- clean AlSb(110), reaction Si2H6(g) → SiH3* + SiH3* (dissociative adsorption; SiH3 goes to the Sb atom and SiH3 to the Al atom) at two bonded surface atoms (bare Al and bare Sb), 1.61 nm² cell: r²SCAN+rVV10 transition-state interatomic distance of the Si–Sb bond made in the reaction 2.72 Å, transition-state interatomic distance of the Si–Al bond made in the reaction 2.63 Å, R(Si-Si) in the transition-state geometry, bond broken 2.64 Å, lower bound on the imaginary frequency of the transition state 203 cm-1